First-principles data

According to transition-state theory on RPBE//r2SCAN+rVV10, the etch step H2O2(g) → H2O (near the surface, with no covalent bond to it) + O (on its neighbour Si and the site's own Si), with the surface's Si-Si (the named bond) parted (the first reaction of H2O2 near the Si-Si back bond of (*Si)3SiH) on Si(111), with one H on each top Si atom (1.15 nm² cell) (remark: r2SCAN+rVV10 missed its lab check on barriers; a structure isn't fully relaxed; another bond may react more easily) has a log10 of the rate of crossing the barrier in s⁻¹ (from the gas at 1 Torr, per free site, 25 °C) of -17.5, a log10 of the rate of crossing the barrier in s⁻¹ (from the gas at 1 Torr, per free site, 250 °C) of -8.9 and a log10 of the rate of crossing the barrier in s⁻¹ (from the gas at 1 Torr, per free site, 600 °C) of -4.1. According to transition-state theory on RPBE//r2SCAN+rVV10, the etch step (*O)2SiF2 + HF(g) → (*O)SiF3 + *OH (HF breaking the Si-O back bond) on α-quartz SiO2(0001) with 9.7 OH per nm², all in geminal Si(OH)2 pairs (1.44 nm² cell) (remark: r2SCAN+rVV10 missed its lab check on barriers; a higher saddle may lie on the way) has a log10 of the rate of crossing the barrier in s⁻¹ (from the gas at 1 Torr, per free site, 25 °C) of -18.9, a log10 of the rate of crossing the barrier in s⁻¹ (from the gas at 1 Torr, per free site, 250 °C) of -9.8, a log10 of the rate of crossing the barrier in s⁻¹ (from the gas at 1 Torr, per free site, 600 °C) of -4.9, a log10 of the rate constant of crossing the barrier in s⁻¹ (from the adsorbed state, 25 °C) of -14.2, a log10 of the rate constant of crossing the barrier in s⁻¹ (from the adsorbed state, 250 °C) of -2.9 and a log10 of the rate constant of crossing the barrier in s⁻¹ (from the adsorbed state, 600 °C) of 3.1.